Calculated properties

At the RPBE//r2SCAN+rVV10 level, the reaction Hf* + 4 Cl* + CH4(g) → Hf vacancy + HfCl3(CH3)(g) + HCl(g) at a top Hf atom (originally bonded to 4 O and 3 Cl) on HfO2(-111) (monoclinic, chlorinated surface, 9.2 Cl/nm²) (A = 1.31 nm² per surface cell) (remark: r2SCAN+rVV10 missed its lab check on which materials etch; includes the strain of a crowded layer; may include a rearrangement of the surface) shows an overall reaction energy per atom removed of -0.43 eV.
At the r2SCAN meta-GGA level, a threefold-coordinated Si atom with one dangling bond and three N neighbours, near the interface between Si3N4 and the polar faces of Al0.25Ga0.75N (1.0 Å into the amorphous Si3N4 from interface 2, the N face, (000-1), of Al0.25Ga0.75N against Si3N4, total charge 0, reaction: Si• + HF → Si-F + H) (remark: one path at one site in one model; the released atom ends up bonded, not free; the start was held apart, and is no minimum; not checked against measurements) shows an energy of the initial state with respect to the neutral dangling bond plus free HF of -0.55 eV.
According to DFT-LDA, antipolar orthorhombic (Pbca) ZrO2 doped with 6.25 cat.% Si (epitaxially strained to the (111) plane of the polar phase at +3% biaxial strain, in its own lowest-energy orientation, single Zr30Si2O64 SQS) (remark: not checked against measurements) has an excess energy over the monoclinic thin film of 76.4 meV per formula unit.
According to DLPNO-CCSD(T)/CBS//B3LYP-D4 plus ωB97M-V/SMD solvation, the HCl + S(GeH3)(GeH2OH) reaction yielding GeH2Cl(OH) + SH(GeH3) in water (undissociated solutes at 1 mol L⁻¹ in pure water, no explicit solvent molecules) (remark: checked against only a few measurements) has a free-energy change ΔG from reactants to products at 25 °C of -28.8 kJ mol⁻¹.
At the r2SCAN ΔSCF on HSE06 geometries level, a Si atom (bonded to 4 Si at 2.39 to 2.56 Å; 1.4 Å from the defect's centre; 1.0 Å into the Si from the interface) at an O vacancy (charge 0; 0.2 Å into the amorphous SiO2 from the interface) in a stack of SiO2 on Si(001) (model 2) (remark: atoms' shifts narrowly missed their lab check; one small model of the interface; the frozen core made Si's shifts 12% too large in test molecules) shows a Si 2p core-level shift relative to the mean binding energy inside defect-free Si of 0.48 eV.
According to optB86b-vdW on r2SCAN geometries, an Au-for-Ti substitution in orthorhombic TiSi2 (Fddd, No. 70) (rich limits from the elemental reference phases or the onset of spontaneous vacancy formation, neglecting secondary compound phases) (remark: not checked against measurements) has a dissolution energy of Au from bulk Au (Ti-rich) of 2.96 eV and a dissolution energy of Au from bulk Au (Si-rich) of 1.30 eV.
According to DD-RSH-CAM, interstitial Cu in Ge4Se3S (P-1) (an ordered alloy) (remark: a lower state may be missing; this method missed its lab check) has an upper limit of the stable charge-state range of 1 e and a lowest stable defect charge state of 0.00 e.
According to ωB97M-V//ωB97X-D3(BJ), the breakup of the free negative ion C2F5Br⁻ into C2F5 and Br⁻ fragments (parent molecule: bromopentafluoroethane) (remark: not checked against measurements) has a D(0 K) of 0.66 eV.
According to transition-state theory on PBEsol with r2SCAN+rVV10's prefactor, a single Cu adatom at a B step (with a triangular microfacet), with Sn in every second site of its edge, of Cu(111) (remark: the same calculation in r2SCAN+rVV10 missed its lab check on barriers; the adatom is metastable, as it's lower once it enters or rearranges the surface; the added element's arrangement is assumed; only a scale, as the barrier is under 3 kT) has a terrace diffusion hop rate per path at 25 °C of 1.1e+11 s⁻¹, a terrace diffusion hop rate per path at 100 °C of 2e+11 s⁻¹, a terrace diffusion hop rate per path at 250 °C of 3.8e+11 s⁻¹ and a terrace diffusion hop rate per path at 400 °C of 5.6e+11 s⁻¹.
According to rev-vdW-DF2, O2 adsorbed on Rh(111) precovered with 11.9 O per nm² (1.01 nm² cell) (remark: this method missed its lab check on clean surfaces; an adsorbed state may be short-lived) has an adsorption energy penalty vs. the clean surface (positive = weaker binding) of 1.37 eV.
According to optB88-vdW//rev-vdW-DF2, L10 PdZn (P4/mmm, No. 123) (remark: not checked against measurements; counts from a falsely ferromagnetic state of an element) has a ΔHf(298 K), harmonic approximation of -0.559 eV atom⁻¹.
At the r2SCAN (VASP) level, Li_Ag at the (111) intrinsic stacking fault in cubic Ag (Fm-3m, No. 225) (remark: this method missed its lab check; no larger than its uncertainty) shows a Δγ per 1% of sites (dilute random solution estimate) of -0.2 mJ/m².
At the transition-state theory on ωB97M-V//r2SCAN+rVV10 level, the reaction [C2H3O2]* + Ru(chd)(CO)3 → [C2H3O2]Ru(chd)(CO)2* + CO (Ru(chd)(CO)3 = tricarbonyl(1,3-cyclohexadiene)ruthenium) at a full inhibitor layer of acetic acid (bound by AcOH + OH* → C2H3O2* + H2O; 3.4 per nm²), less one molecule per cell, on a-SiO2 with a surface OH coverage of 4.1 per nm² (cell footprint 1.45 nm², gas pressure set to 10 Pa) (remark: not checked against measurements; from a constrained structure, not a true saddle; one patch of a glass that a learned potential made; the slab has a lower form; with estimated vibrations) shows a log10 of the first-order rate constant for reaction of the adsorbed species, in s⁻¹, at 250 °C of -1.9.
At the r2SCAN+rVV10 level, (2,4-dimethylpentadienyl)(ethylcyclopentadienyl)ruthenium adsorbed on a full inhibitor layer of butylphosphonic acid (bound by BuPO3H2 → PC4H10O3* + ½ H2; 5.6 per nm²), less one molecule per cell, on clean (100)-oriented TiN surface (slab cell with a surface area of 1.78 nm²) (remark: not checked against measurements) shows an energy of molecular adsorption, with negative values meaning bound of -0.64 eV.
At the r2SCAN meta-GGA level, decohesion at a (0001) layer of interstitial fluorine atoms in hexagonal Ru (P6_3/mmc, No. 194) (F areal density 3.95 nm⁻², i.e. 1 per 4 in-plane primitive cells, uncharged cell, interlayer spacing 2.13 Å at the cut) (remark: not checked against measurements) shows a change in work of separation per F solute atom vs. the undoped crystal, without surface relaxation of -3.81 eV, a maximum traction under rigid separation of 26.4 GPa and a change in peak cohesive stress (σ_max − σ_max,pure)/σ_max,pure of -33.4 %.
According to optB88-vdW//rev-vdW-DF2, CCCCC adsorbed on Al/Co-terminated CoAl(110) (remark: the same calculation in rev-vdW-DF2 missed its lab check) has a formation energy ΔEf with respect to gaseous CH4 and H2 of 8.39 eV.
According to transition-state theory on optB88-vdW//r2SCAN+rVV10 (no better than guessing on published processes), the initial uptake of pentakis(dimethylamido)tantalum after the inhibitor bis(dimethylamino)dimethylsilane (100 Pa; a layer with a one-molecule gap in each cell wherever it stays, which leaves SiOCH with none) on bare Cu(111) versus methylated amorphous SiO2 (a model of SiOCH), with 2.8 Si-CH3 and 1.4 OH per nm² (under 10 Pa of precursor) (remark: r2SCAN+rVV10 missed its lab check on sticking probabilities; first steps on ideal surfaces, not a film's selectivity; one patch of a glass that a learned potential made; the slab may have a lower form; this approach missed its lab check on selectivity; uptake on Cu(111) may be too high) has a log10 of the relative uptake rate on Cu(111) versus SiOCH at 150 °C of 0.0, a log10 of the relative uptake rate on Cu(111) versus SiOCH at 250 °C of -0.1 and a log10 of the relative uptake rate on Cu(111) versus SiOCH at 350 °C of -0.5.
According to r2SCAN meta-GGA, Zn_Ta substitutional defect in amorphous Ta4N5 (unweighted average over sites) (remark: not checked against measurements; a learned potential made the glass; only 1 site gave a value; sites were chosen for an easy hop of the host's atom) has a barrier to jump into a neighbouring Ta vacancy of 0.41 eV and a vacancy-mechanism activation energy referenced to Ta self-diffusion, ΔEm − Eb with Eb positive for attraction of -0.48 eV.
According to r2SCAN+rVV10, AlMe2Cl adsorbed on fluorinated anatase TiO2(101), with 5.2 terminal F and 5.2 bridging F per nm² (non-dissociative adsorption, θ = 0.86 nm⁻²) (remark: a bond of the surface opens) has a shortest bond from adsorbate Cl to surface Ti of 2.37 Å, a shortest bond from adsorbate Al to surface F of 1.77 Å and a largest Δd(Al-Cl) on adsorption of 0.274 Å.
At the r2SCAN meta-GGA level, an O vacancy with added 2 H near the interface of HfO2 on Si(001) (0.3 Å into the amorphous HfO2 from interface 1, the upper (001) face of Si against HfO2) (remark: one site in one model; one charge is only metastable; the passivant doesn't stay bonded at the defect; its depth differs with its charge; the same calculation in HSE06 missed its lab check) shows an energy of the +4/+3 charge transition level above the valence-band maximum of silicon of -0.16 eV, an energy of the +4/+2 charge transition level above the valence-band maximum of silicon of -0.37 eV, an energy of the +3/+2 charge transition level above the valence-band maximum of silicon of -0.59 eV and an energy of the +2/+1 charge transition level above the valence-band maximum of silicon of 1.81 eV.
At the r2SCAN meta-GGA level, orthorhombic CaNiIn4 (Cmcm, No. 63) (DFT-r2SCAN optimised structure, a0 < c0 < b0) shows a resistivity–mean free path product for transport along a, constant-λ approximation of 12.3 ×10⁻¹⁶ Ω m², a (ρ₀λ)_b, constant mean free path of 21.8 ×10⁻¹⁶ Ω m², a ρλ along the c axis at constant λ of 16.9 ×10⁻¹⁶ Ω m² and a ratio λ/⟨σ⟩ of mean free path to direction-averaged conductivity (constant λ) of 16.1 ×10⁻¹⁶ Ω m².
At the PBE0-D3(BJ) level, the gas-phase reaction LaCp2(vinyl) → LaCp2 + vinyl shows an interatomic distance from lanthanum to the carbon atom of the leaving ligand in the reactant of 2.441 Å, a summed Wiberg-Mayer bond order to the departing ligand of 0.78, a reciprocal of the compliance constant of the bond that breaks of 137 N/m, a Bader charge of the leaving ligand in the reactant of -0.62 e and a non-ZPE-corrected dissociation energy to fragments in their unrelaxed geometries of 351 kJ mol⁻¹.
According to rev-vdW-DF2, K adsorbed on free-standing single-layer 2H-MoSe2 (remark: depends on the cell's size; a carrier spreads over the cell; not checked against measurements) has an E_form (neutral, bcc K reference) of -0.55 eV.
According to scalar-relativistic r2SCAN, an isolated Te⁰–Lu⁰ atom pair (lowest potential curve found, separated-atom asymptote set to zero) (remark: not checked against measurements) has an interaction potential at an internuclear distance of 0.9 Å of 441.2 eV, an interaction potential at an internuclear distance of 1 Å of 282.4 eV, an interaction potential at an internuclear distance of 1.1 Å of 184.9 eV, an interaction potential at an internuclear distance of 1.2 Å of 122.4 eV, an interaction potential at an internuclear distance of 1.3 Å of 81.63 eV and an interaction potential at an internuclear distance of 1.4 Å of 54.47 eV.